A C atom (bonded to 3 H and C) of intact adsorbed EtCOOH on clean W(110) surface (adsorption density 0.88 nm⁻²) was studied in PBEsol ΔSCF on r²SCAN+rVV10 geometries (remark: not checked against measurements), where its C 1s CLS (reference: C bonded to 3 H and C in gas-phase C2H5CO2H, work function φ of the adsorbate-free surface added) equals -1.48 eV.
the reactant complex of the gas-phase ligand exchange Ir(C2H4)2Cp + AlCl3 → Ir(C2H4)2Cl + AlCpCl2 (singlet) was studied in PBE0-D3(BJ)//ωB97X-D3(BJ) (remark: not checked against measurements), where its relative enthalpy ΔH at 298 K (isolated reactants taken as zero) equals -130.3 kJ/mol.
Within DD-PBE0 on HSE06 geometries, Pt on Si's site next to interstitial O in diamond cubic Si (space group Fd-3m) (charge -1, spin 1/2, about Cs symmetry, nucleus: Si with 4 Si at 2.36 to 2.37 Å, 5.92 Å from the atom with the most spin, mean of 2 alike) (remark: sensitive to the k-mesh; rough, as it's sensitive to the k-mesh; the isotropic part lacks core polarization) is found to have an isotropic HFCC of ²⁹Si of -33.9 MHz and an axial spin-dipolar term b of the ²⁹Si A-tensor (A∥ = a_iso + 2b) of -4.11 MHz.
Within TASK on r²SCAN geometries, SnO2 (P42/mnm) with H on 3.12% of the O sites (1.7×10²¹ cm⁻³) (periodic array of neutral dopants, at the undoped r2SCAN lattice, no spin-orbit coupling) (remark: not checked against measurements; the Fermi level is uncertain) is found to have a Fermi level position above the CBM of 0.983 eV.
The reaction Ca* + BCl3(g) → [1 B in Ca's place, with 1 Cl adsorbed]* + CaCl2(g) at a top Ca atom (originally bonded to 5 O) on clean CaO(100) (surface unit cell of 1.37 nm²) was studied in rev-vdW-DF2//r²SCAN+rVV10 (remark: not checked against measurements), where its reaction energy of the conversion equals -1.01 eV.
Within LAK on r²SCAN geometries, an H atom (neighbours Zn at 1.64 Å (which has 3 O), Zn at 1.68 Å (2 O), Zn at 2.14 Å (4 O); nearest O at 2.50 and 2.55 Å) at an O vacancy holding one H (charge -1; as H on metal; the missing O was bonded to 1 In and 3 Zn; nearest metals Zn at 1.5 Å, Zn at 1.8 Å, In at 2.0 Å, Zn at 2.5 Å and Zn at 3.1 Å) in amorphous In-Zn oxide (In:Zn = 1:3) (remark: such values missed their lab check, which had only other elements; a learned potential made the glass; it may ionize in a larger cell; metals trap two of the electrons, and in HSE06 such forms are almost never as stable as charge +1) is found to have a ²H NMR quadrupolar coupling parameter C_Q of 0.058 MHz and an EFG asymmetry parameter η of 0.80.
tetragonal (P42/nmc) Hf0.5Zr0.5O2 with La on 6.25% of the cation sites and compensating vacancies on 1.56% of the O sites (clamped to the polar phase's (111) plane at -2% biaxial strain, in its own lowest orientation, one quasi-random Hf15Zr15La2O63 cell) was studied in DFT-PBEsol (remark: the same calculation in r2SCAN+rVV10 missed its lab check; the tetragonal cell is distorted, and is tetragonal only on average), where its energy relative to the polar orthorhombic Pca2_1 film equals -14.7 meV per formula unit.
NH3 on GaAs(100)-(2×2) whose top layer is As dimers, each capped by one H (molecular adsorption, coverage 0.78 nm⁻²) was studied in r²SCAN+rVV10, where its total Bader charge summed over the adsorbate atoms, net of nuclear charge equals -0.01 e and its vacuum-level change caused by the adsorbate equals -0.26 eV.
Within transition-state theory on rev-vdW-DF2//r²SCAN+rVV10, the reaction Hf(NMe2)4 → C8H23HfN4* + H* (by C-H scission; Hf(NMe2)4 = tetrakis(dimethylamido)hafnium) at a full inhibitor layer of trimethoxy(propyl)silane (bound by Si(nPr)(OMe)3 → SiC5H13O2* + CH2O* + ½ H2; 2.0 per nm²) on bare Mo(110) (1.54 nm² cell, gas at 10 Pa) (remark: not checked against measurements; assumes that the H is carried off; the inhibitors move aside, over an unknown barrier; with estimated vibrations) is found to have a log10 of the net turnover frequency in s⁻¹ at 150 °C, neglecting competing reactions of -10.9, a log10 of the net turnover frequency in s⁻¹ at 250 °C, neglecting competing reactions of -10.0 and a log10 of the net turnover frequency in s⁻¹ at 350 °C, neglecting competing reactions of -9.3.
The reaction Si-N + HCl → Si-Cl + H-N of one molecule with one Si-N bond in a-SiCN:H with 39 at.% H (modeled as Si36N22C28H54) (single representative site, d(Si–N) = 1.77 Å, attacked Si coordination: 1 N + 3 C, leaving N coordination: 3 Si, ∠Si–N–Si = 113° and 119° to the breaking bond) was studied in PBE0-D3(BJ) on r²SCAN+rVV10 geometries (remark: barely checked against measurements; the glass is a bond-switching model; probably about 0.2 eV too low, to judge by coupled cluster on molecules; the highest of 2 saddles), where its ΔE‡ (relative to the separated gas molecule and glass) equals 1.14 eV and its ETS − E(lowest state of the molecule beside the bond) equals 1.54 eV.
Within ωB97M-V//PBE0-D3(BJ) in PySCF, the gas-phase reaction SiH3CH3 → CH4 + SiH2 (remark: not checked against measurements) is found to have a molar reaction enthalpy at 298 K of 219.6 kJ/mol.
Within DD-PBE0 on r²SCAN+rVV10 geometries, perovskite CaHfO3 ((001) film at +3% biaxial strain, space group P21/m) (remark: not checked against measurements) is found to have a calculated band-gap energy of 6.51 eV.
Within DFT (r2SCAN), the Si_C defect in diamond (carbon) (in the q = 0 charge state) (remark: such values missed their lab check) is found to have a C 1s binding-energy shift from the defect-free crystal in the initial-state approximation (average of 4 atoms 1.7 Å from the defect center) of -1.27 eV, a C 1s binding-energy shift from the defect-free crystal in the initial-state approximation (average of 11 atoms 2.6 Å from the defect center) of 0.09 eV and a C 1s binding-energy shift from the defect-free crystal in the initial-state approximation (average of 4 atoms 3.0 Å from the defect center) of 0.09 eV.
Within r²SCAN on PBEsol geometries, randomly distributed substitutional Si on Ti sites in titanium(IV) carbide (TiC) (space group Fm-3m) (Ti-site fraction 6%, overall site fraction 2.9/100) is found to have a Fermi-level DOS per atom of 0.13 states/(eV atom).
Within RPBE-D3//r²SCAN+rVV10, O2 on the (0001) face of hydroxylated hexagonal La2O3 with 10.0 OH/nm² (molecular adsorption, coverage 0.83 nm⁻²) (remark: not checked against measurements; one of several forms of this termination; the surface is metastable, as it has a lower form) is found to have a ΔE_ads (negative means binding) of -0.12 eV.
substrate-free 1L 2H-MoTe2 containing an intralayer Cr interstitial was studied in hybrid DFT (HSE06) (remark: such values missed their lab check), where its (0/−1) defect level above the top of the valence band equals 1.21 eV, its (0/−1) defect level below the bottom of the conduction band equals 0.36 eV and its (0/-1) charge transition level relative to the vacuum level equals -4.01 eV.